First-principles data

r2SCAN predicts that an O atom (bonded to 1 In, 2 Ga and 1 Zn; 3.41 Å from the defect) at an O vacancy (charge +2; the missing O was bonded to 3 In; nearest metals In at 2.3 Å, In at 2.4 Å, In at 2.7 Å, Ga at 3.0 Å and Zn at 3.1 Å) in amorphous multicomponent oxide with In, Ga and Zn cations in a mole ratio of 4:2:3 (remark: such values missed their lab check; a learned potential made the glass; includes a lasting rearrangement of the glass) has a quadrupole coupling C_Q of ¹⁷O of -1.41 MHz and a field-gradient asymmetry η of 0.82.
LAK on r2SCAN geometries gives ZnO (space group P63mc) doped with 1.2×10²¹ cm⁻³ B (2.78% of the Zn sublattice) (periodically repeated neutral dopants, lattice constants fixed at the undoped r2SCAN values, no SOC) (remark: the same calculation in HSE06 missed its lab check) a calculated change in the band gap (undoped host with as many electrons in jellium) of -0.009 eV, a rise of the absorption edge (undoped host with as many electrons in jellium) of 1.313 eV, an optical effective mass (undoped host with as many electrons in jellium) of 0.469 m_e and a unscreened plasma energy (undoped host with as many electrons in jellium) of 1.86 eV.
r2SCAN predicts that F diffusing interstitially in tungsten (W) (Pm-3n, #223) (highest saddle point along the three-dimensional migration path, F with 5 W in its first coordination shell) (remark: rough, from a coarse k-mesh) has a relaxation volume of 10.4 Å³.
HSE06 on r2SCAN+rVV10 geometries gives orthorhombic Pca2_1 Hf0.5Zr0.5O2 with Gd and Ti on 6.25% and 3.12% of the cation sites and compensating V_O on 1.56% of the O sites (zero stress, single Zr15Hf14Gd2TiO63 SQS, lowest-energy unconstrained switching path found, 32 f.u. reversed) (remark: 4f levels left out) a calculated band gap (at the transition state) of 4.5 eV.
r2SCAN+rVV10 predicts that Ca+Mo co-substituted HfO2 with the tetragonal P42/nmc structure (cation-site fractions: 6.25% Ca, 6.25% Mo) (stress-free, Hf28Ca2Mo2O64 SQS supercell, one configuration) (remark: the tetragonal cell is distorted, and is tetragonal only on average) has a mean Bader charge of Ca of 1.59 e, a mean Bader charge of Hf of 2.74 e, a mean Bader charge of Mo of 2.82 e and a mean Bader charge of O of -1.33 e.
harmonic transition-state theory on optB88-vdW//rev-vdW-DF2 predicts that the reaction SiCl3F* → SiCl2F* + Cl* on Si-terminated Mo3Si(110) (remark: the same calculation in rev-vdW-DF2 missed its lab check on barriers; DFT didn't follow the whole path) has a log10 of the forward rate constant in s⁻¹ (200 °C) of 9.1, a log10 of the forward rate constant in s⁻¹ (300 °C) of 9.6, a log10 of the forward rate constant in s⁻¹ (400 °C) of 10.0, a log10 of the backward rate constant in s⁻¹ (300 °C, per site at unit coverages) of 0.8 and a log10 of the reaction probability per collision from the gas (300 °C) of -2.3.
HSE06 on r2SCAN+rVV10 geometries predicts that HfO2 (Pca2₁) doped with Ti at 3.12% of the cation sublattice (zero stress, single Hf31TiO64 SQS, lowest-energy unconstrained switching path found, 32 f.u. reversed) has a calculated band gap (at the transition state) of 4.7 eV.
r2SCAN predicts that an O atom (bonded to 1 Ga and 3 Zn; 3.67 Å from the defect) at an O vacancy (charge +2; the missing O was bonded to 1 In, 1 Ga and 1 Zn; nearest metals Ga at 1.9 Å, In at 2.1 Å, Zn at 2.3 Å, Zn at 3.2 Å and Zn at 3.3 Å) in amorphous multicomponent oxide with In, Ga and Zn cations in a mole ratio of 1:1:4 (remark: such values missed their lab check; a learned potential made the glass; includes a lasting rearrangement of the glass; the sign means little, as η is near 1) has a quadrupole coupling C_Q of ¹⁷O of -2.37 MHz and a field-gradient asymmetry η of 0.96.
RPBE//r2SCAN+rVV10 predicts that methoxytrimethylsilane adsorbed on clean Mo(110) (cell footprint 1.12 nm²) (remark: not checked against measurements) has a molecular adsorption energy (negative if bound) of 0.41 eV.
r2SCAN+rVV10//rev-vdW-DF2 gives CH3C(O)CHC(CH2)O adsorbed on Rh(111) already carrying 15.9 Si adatoms per square nanometre (1.57 nm² of surface per periodic cell) (remark: the same calculation in rev-vdW-DF2 missed its lab check on clean surfaces; the slab's lower magnetic state isn't used; the clean surface's cell may differ in width) a change in adsorption energy from the clean surface (positive if weaker) of -0.17 eV.
r2SCAN with HSE06 band edges gives Bi incorporated on the Zr sublattice in ordered Hf0.5Zr0.5O2 (P21, #4) (chemically ordered alloy, elemental reservoirs (Δμi = 0 for all species)) (remark: not checked against measurements) a formation energy with Fermi level in mid gap of 7.94 eV and a most stable charge with Fermi level in mid gap of -1 e.
transition-state theory on HSE06-D3(BJ)//r2SCAN+rVV10 gives the reaction O-H* + Ru(EtCp)2 → O-Ru(EtCp)* + EtCpH (Ru(EtCp)2 = bis(ethylcyclopentadienyl)ruthenium) at a full inhibitor layer of (dimethylamino)dimethyl(octyl)silane (bound by SiMe2(nOct)(NMe2) + H* → SiC10H23* + C2H7N; 0.7 per nm²) on SiOCH model surface of methylated a-SiO2 (2.8 Si-CH3/nm², 1.4 OH/nm²) (1.45 nm² surface unit cell, gas-phase pressure of 10 Pa) (remark: not checked against measurements; one patch of a glass that a learned potential made; the slab may have a lower form; with estimated vibrations) a Arrhenius activation energy of the reaction from the adsorbed state (250 °C) of 2.40 eV, a log10 of the rate constant of the reaction from the adsorbed state in s⁻¹ (250 °C) of -10.0, a log10 of the reverse rate constant in s⁻¹ (250 °C) of 8.0, a Arrhenius activation energy of desorption of the gaseous product (250 °C) of 1.39 eV, a log10 of the rate constant of desorption of the gaseous product in s⁻¹ (250 °C) of 5.8 and a log10 of the reaction probability per collision (250 °C) of -24.4.
ωB97M-V//ωB97X-D3(BJ) gives gaseous Ni(MeCp)(OH) (name: hydroxo(methylcyclopentadienyl)nickel) (remark: not checked against measurements; spin-contaminated) a vertical ionization energy of 8.12 eV and an adiabatic ionization energy of 7.85 eV.
rev-vdW-DF2//r2SCAN+rVV10 predicts that B2H6 adsorbed on the clean, buckled-dimer Si(100)-p(2×2) surface (molecular adsorption, coverage 0.85 nm⁻²) (remark: the same calculation in r2SCAN+rVV10 missed its lab check; at best metastable, as a reacted form is lower in r2SCAN+rVV10) has an adsorption energy (negative if bound) of -0.40 eV.
LAK on r2SCAN geometries predicts that an O atom (bonded to 3 Ga; 3.81 Å from the defect) at interstitial H (charge +1; as a hydroxyl; nearest metals In at 2.7 Å, Ga at 2.7 Å, In at 2.7 Å, Ga at 2.8 Å and In at 2.9 Å) in amorphous In-Ga oxide (In:Ga = 1:1) (remark: such values missed their lab check; a learned potential made the glass; includes a lasting rearrangement of the glass) has a quadrupole coupling C_Q of ¹⁷O of 5.96 MHz.
HSE06 + Boltzmann transport with a constant mean free path gives antiperovskite Sc3PbB (cell and coordinates from the r²SCAN meta-GGA) (remark: the same calculation in r2SCAN missed its lab check; the mean Hall coefficient's sign depends on the scattering that is assumed) an apparent carrier density from the size of the mean Hall coefficient at 295 K of 3.58 ×10²² cm⁻³ and a Hall mobility at 295 K per nm of mean free path of 0.183 cm²/(V s).
r2SCAN on r2SCAN+rVV10 geometries predicts that substitutional F_O defect at the (010) 180° domain wall of Pca2_1 Hf0.5Zr0.5O2 (unchanged tetragonal pattern, no offset of the polar layers, alternating (001) cation layers, defect of charge +1 at (0.25, 0.75, 0.25) in the nonpolar parent's unit cell, 3-coordinated O site, one defect per 53 Å² of domain wall) (remark: not checked against measurements; uncorrected for its images' field, which can attract the wall) has a binding energy to the wall (positive if they attract) of -0.003 eV and a size of its energy difference between the two domains of 0.008 eV.
detailed balance with unit sticking on r2SCAN+rVV10//rev-vdW-DF2 predicts that SiCl3I adsorbed on Ni-terminated δ-Ni2Si(100) (axes b < a < c) (remark: the same calculation in rev-vdW-DF2 missed its lab check on binding energies) has a log10 of the desorption rate constant in s⁻¹ (200 °C) of 1.7, a log10 of the desorption rate constant in s⁻¹ (300 °C) of 4.3 and a log10 of the desorption rate constant in s⁻¹ (400 °C) of 6.1.
PBEsol gives the step running along [1-210] that results from misorientation towards (10-10) on the (10-11) surface of ruthenium metal (Ru) (P63/mmc, #194) (monolayer-high step on the unreconstructed (30-32) vicinal surface, 13.4 Å wide terraces with closely spaced top two planes, PBEsol minimum-energy edge termination with 8-fold coordinated Ru as its least coordinated atom) (remark: such dipoles came out smaller than the few measured ones) a step dipole moment per period (positive if it lowers the work function) of 0.054 D.
r2SCAN predicts that a free-standing (112) slab, 1.14 nm thick, of titanium trialuminide (Al3Ti) (I4/mmm, #139) (D022 structure, 5 atomic layers, 300 K, current along [11-1]) (remark: not checked against measurements; magnetic here, unlike the bulk, perhaps spuriously; functionals differ widely on its moments) has a ballistic conductance per width of 6.27 G₀/nm, a ballistic conductance per cross-sectional area of 0.425 ×10¹⁵ S/m², a ratio to the bulk's ballistic conductance per area of 0.825, a ratio to the bulk's conductivity (at the same constant relaxation time) of 0.530 and a share of the ballistic conductance in the majority spin channel of 54 %.
RPBE + a Boltzmann size-effect model predicts that anti-post-perovskite V3PN (Fuchs–Sondheimer p = 0, no grain-boundary scattering, averaged over orientations) (remark: not checked against measurements; its bulk resistivity comes from a calculation that missed its lab check; the phonons aren't converged; the mean free path is too short for Boltzmann transport to be reliable) has a square-wire resistivity at 295 K (5 nm wide) of 122 μΩ cm, a square-wire resistivity at 295 K (10 nm wide) of 110 μΩ cm, a square-wire resistivity at 295 K (20 nm wide) of 105 μΩ cm and a square-wire resistivity at 295 K (50 nm wide) of 102 μΩ cm.
PBEsol ΔSCF on r2SCAN+rVV10 geometries gives a C atom (bonded to H and 2 C; one of 4 alike) of intact adsorbed benzotriazole on amorphous Al2O3 with 7.2 OH per nm² (coverage 0.90 per nm²) (remark: its lab check passed, but had no case like this; one small patch, and a learned potential made the glass; the surface is metastable, as it has a lower form) a core-level C 1s binding energy (from the vacuum level of the adsorbate-free surface, calibrated to one measured line) of 290.60 eV.
optB88-vdW//rev-vdW-DF2 gives scission of SiCl2I2* into SiCl2I* and I* on Si-terminated MnP-type RhSi(011) (cell axes ordered b < a < c) (remark: the same calculation in rev-vdW-DF2 missed its lab check) an activation barrier from the adsorbed reactant of 0.13 eV and an energy of the transition state relative to the gas-phase reactant of -0.82 eV.
PBE0-D3(BJ)//ωB97X-D3(BJ) gives the dissociation of Si2HCl5 into Si(SiCl3)Cl2 and H in the gas phase (parent molecule: pentachlorodisilane) (remark: not checked against measurements) a bond dissociation energy at 0 K of 3.53 eV.